Simulation summary

ωB97X-D3(BJ) gives the gas-phase ligand-exchange TS for NbBr₅ + BCl₃ → NbBr₄Cl + BBrCl₂ (S = 0 pathway, step 2 of 2) a Nb–Br distance (bond broken in the reaction) of 2.84 Å, a bond order (Mayer) of the Nb–Br bond broken on going from reactants to products of 0.46, a B–Cl distance (bond broken in the reaction) of 2.43 Å, a bond order (Mayer) of the B–Cl bond broken on going from reactants to products of 0.31, a Nb-Cl internuclear distance for the bond formed in going from reactants to products of 2.40 Å and a Mayer bond order of the new Nb–Cl bond made by the reaction of 0.89.